DFT results

gas-phase reaction CaCp2 + H2O → CaCp(OH) + CpH by transition-state theory on CCSD(T)//PBE0-D3(BJ) (remark: not checked against measurements; the saddle lies below the separated products; the barrier from the reactants' complex may be much higher) => log10 of the pseudo-first-order rate constant in s⁻¹ at 100 Pa of co-reactant and 200 °C 0.3, log10 of the pseudo-first-order rate constant in s⁻¹ at 100 Pa of co-reactant and 300 °C 0.8, log10 of the pseudo-first-order rate constant in s⁻¹ at 100 Pa of co-reactant and 400 °C 1.2
the gas-phase reaction Sc(dmap)3 + H2O → Sc(OH)(dmap)2 + Hdmap, dmap: 1-dimethylamino-2-propoxo by transition-state theory on r2SCAN-D4//PBE0-D3(BJ) (remark: not checked against measurements; the saddle lies below the separated products; the reactants first form a complex; the barrier from the reactants' complex may be much higher) => log10 of the pseudo-first-order rate constant in s⁻¹ at 100 Pa of co-reactant and 200 °C 3.9, log10 of the pseudo-first-order rate constant in s⁻¹ at 100 Pa of co-reactant and 300 °C 3.5, log10 of the pseudo-first-order rate constant in s⁻¹ at 100 Pa of co-reactant and 400 °C 3.2
gas-phase reaction GeF4 + H2S → GeF3(SH) + HF by transition-state theory on r2SCAN-D4//PBE0-D3(BJ) (remark: not checked against measurements; the barrier from the reactants' complex may be much higher) => log10 of the pseudo-first-order rate constant in s⁻¹ at 100 Pa of co-reactant and 200 °C -4.0, log10 of the pseudo-first-order rate constant in s⁻¹ at 100 Pa of co-reactant and 300 °C -2.7, log10 of the pseudo-first-order rate constant in s⁻¹ at 100 Pa of co-reactant and 400 °C -1.8
the gas-phase reaction Hf(OiPr)4 + H2O → Hf(OH)(OiPr)3 + iPrOH by transition-state theory on ωB97M(2)//PBE0-D3(BJ) (remark: not checked against measurements; the saddle lies below the separated products; the reactants first form a complex; the barrier from the reactants' complex may be much higher) => log10 of the pseudo-first-order rate constant in s⁻¹ at 100 Pa of co-reactant and 200 °C 1.4, log10 of the pseudo-first-order rate constant in s⁻¹ at 100 Pa of co-reactant and 300 °C 1.2, log10 of the pseudo-first-order rate constant in s⁻¹ at 100 Pa of co-reactant and 400 °C 1.1